First-principles data

HfSi7 [Fm-3m] was studied in r²SCAN+SOC, where its density of electronic states g(E) within roughly 0.2 eV on either side of the Fermi level equals 0.349 states/eV per atom. Mo6PtAg [Pm-3] was studied in BEEF-vdW, where its density of electronic states g(E) within roughly 0.2 eV on either side of the Fermi level equals 0.960 states/eV per atom. CaMg2Cd2 [I4/mmm] was studied in HSE12s, where its density of electronic states g(E) within roughly 0.2 eV on either side of the Fermi level equals 0.510 states/eV per atom. Within DFT-HSE06, GeLaZn [P4/nmm] is found to have a density of electronic states g(E) within roughly 0.2 eV on either side of the Fermi level of 0.798 states/eV per atom, a C11 of 55.23 GPa, a C12 of 43.74 GPa, a C13 of 43.73 GPa, a C33 of 96.95 GPa and a C44 of 26.60 GPa. Within DFT-PBEsol, FeLaNiSi2 [I-4m2] is found to have a density of electronic states g(E) within roughly 0.2 eV on either side of the Fermi level of 0.793 states/eV per atom, an isotropic shear modulus μ (Hill approximation) of 76.95 GPa, an aggregate Young's modulus Y (VRH) of 192.7 GPa, a C11 of 230.3 GPa, a C12 of 78.90 GPa and a C13 of 100.8 GPa. Co2GeMn [Fm-3m] ((001) in-plane biaxial strain of -4.5%, no out-of-plane cell relaxation) was studied in DFT-r2SCAN, where its density of electronic states g(E) within roughly 0.2 eV on either side of the Fermi level equals 0.266 states/eV per atom, its average band velocity magnitude at EF equals 5.993 10⁵ m/s, its spin polarization near EF equals 96.06 %, its highest spin magnetic moment among all atomic sites equals 3.102 Bohr magnetons, its energy relative to the unstrained structure equals 78.26 meV atom⁻¹ and its mean in-plane stress σ∥ (positive = tensile) equals -27.16 GPa. In the lab, unstrained Co2GeMn (Fm-3m) shows an ordered moment of 3.61 μB (for Mn, spin moment, neutron scattering). Mo2Zr3 [R-3m] was studied in DFT-PBEsol, where its density of electronic states g(E) within roughly 0.2 eV on either side of the Fermi level equals 1.026 states/eV per atom, its isotropic shear modulus μ (Hill approximation) equals 50.13 GPa, its aggregate Young's modulus Y (VRH) equals 134.1 GPa, its C11 equals 204.3 GPa, its C12 equals 118.5 GPa and its C13 equals 89.88 GPa. Al3GeRu4 [P4/mmm] was studied in PBEsol+SOC, where its density of electronic states g(E) within roughly 0.2 eV on either side of the Fermi level equals 0.697 states/eV per atom. Within optPBE-vdW, BaPb3Pt [I4mm] (remark: doubtful) is found to have a density of electronic states g(E) within roughly 0.2 eV on either side of the Fermi level of 0.411 states/eV per atom. BMg [R-3m] was studied in DFT (LDA), where its density of electronic states g(E) within roughly 0.2 eV on either side of the Fermi level equals 0.226 states/eV per atom and its average band velocity magnitude at EF equals 7.028 10⁵ m/s. Within rev-vdW-DF2, TiPt2S3Se3 [P3m1] (-4.5% biaxial strain in the (0001) plane) is found to have a density of electronic states g(E) within roughly 0.2 eV on either side of the Fermi level of 0.122 states/eV per atom. Au2Ni3Y [P6/mmm] (keeping the YNi3Cu2 lattice) was studied in DFT-PBEsol, where its density of electronic states g(E) within roughly 0.2 eV on either side of the Fermi level equals 0.916 states/eV per atom and its highest spin magnetic moment among all atomic sites equals 0.000 Bohr magnetons. CuPt [P4/nmm] (keeping the PtAu lattice) was studied in optB88-vdW, where its density of electronic states g(E) within roughly 0.2 eV on either side of the Fermi level equals 0.852 states/eV per atom and its average band velocity magnitude at EF equals 4.141 10⁵ m/s. IrPdSc2 [P4/mmm] was studied in WC, where its density of electronic states g(E) within roughly 0.2 eV on either side of the Fermi level equals 0.508 states/eV per atom and its average band velocity magnitude at EF equals 5.317 10⁵ m/s. Within r²SCAN+rVV10, CSi5 [P3m1] ((0001) plane strained biaxially by -1.6%) is found to have a density of electronic states g(E) within roughly 0.2 eV on either side of the Fermi level of 0.109 states/eV per atom, an energy relative to the unstrained structure of 5.558 meV atom⁻¹ and a mean in-plane stress σ∥ (positive = tensile) of -3.320 GPa. Bi2Cd4O [I4/mmm] was studied in TASK, where its density of electronic states g(E) within roughly 0.2 eV on either side of the Fermi level equals 0.197 states/eV per atom. Within DFT-HSE06, CVZr2 [P-6m2] is found to have a density of electronic states g(E) within roughly 0.2 eV on either side of the Fermi level of 0.665 states/eV per atom. Cu6SnW [P4/mmm] (keeping the WRh6Sn lattice) was studied in DFT-r2SCAN, where its density of electronic states g(E) within roughly 0.2 eV on either side of the Fermi level equals 0.601 states/eV per atom. AlPtW [P4/nmm] was studied in DFT-r2SCAN, where its density of electronic states g(E) within roughly 0.2 eV on either side of the Fermi level equals 0.392 states/eV per atom, its ħω_p (directional average) equals 5.417 eV, its intraband plasma frequency ωp (E ∥ ab) equals 6.136 eV, its ρ0λ averaged over transport directions equals 12.50 10⁻¹⁶ Ω m², its resistivity–mean free path product in the basal plane equals 9.692 10⁻¹⁶ Ω m² and its bulk resistivity × MFP, c direction equals 29.73 10⁻¹⁶ Ω m². AgMg2Sc [P4mm] (keeping the Mg2ScCu lattice) was studied in SCAN+rVV10, where its density of electronic states g(E) within roughly 0.2 eV on either side of the Fermi level equals 0.510 states/eV per atom and its average band velocity magnitude at EF equals 6.173 10⁵ m/s. Within TASK, BaNiS3 [P63/mmc] is found to have a density of electronic states g(E) within roughly 0.2 eV on either side of the Fermi level of 0.167 states/eV per atom. Within DFT-PBEsol, Ag3Al6Zn [P-3m1] (remark: doubtful) is found to have a density of electronic states g(E) within roughly 0.2 eV on either side of the Fermi level of 0.311 states/eV per atom. L12 TiAl3 [Pm-3m] (+1% uniaxial strain along [110], other dimensions held) was studied in DFT-r2SCAN, where its density of electronic states g(E) within roughly 0.2 eV on either side of the Fermi level equals 0.557 states/eV per atom, its average band velocity magnitude at EF equals 5.371 10⁵ m/s, its energy relative to the unstrained structure equals 1.101 meV atom⁻¹ and its uniaxial stress (tension positive) equals 2.185 GPa. Within DFT-PBEsol, AuGaMgSe3 [Cm] is found to have a density of electronic states g(E) within roughly 0.2 eV on either side of the Fermi level of 0.043 states/eV per atom.